Simulation summary

At the r²SCAN level, LiBa$_2$CuH$_6$ in Fm$\bar{3}$m shows a mean Bader charge on lithium atoms of 0.86 e, a mean Bader charge on barium atoms of 1.35 e, a mean Bader charge on copper atoms of 0.34 e and a mean Bader charge on hydrogen atoms of -0.65 e.
At the r²SCAN+rVV10 level, KSn5Br11 in C2/m shows a mean Bader charge on potassium atoms of 0.89 e, a mean Bader charge on tin atoms of 1.18 e and a mean Bader charge on bromine atoms of -0.62 e.
At the r²SCAN level, cesium tetraperoxotantalate in I$\bar{4}$2m shows a mean Bader charge on cesium atoms of 0.90 e, a mean Bader charge on tantalum atoms of 2.92 e and a mean Bader charge on oxygen atoms of -0.70 e.
At the r²SCAN level, CrPt$_6$Zn in P4/mmm shows a mean Bader charge on chromium atoms of 1.21 e, a mean Bader charge on platinum atoms of -0.33 e and a mean Bader charge on zinc atoms of 0.79 e.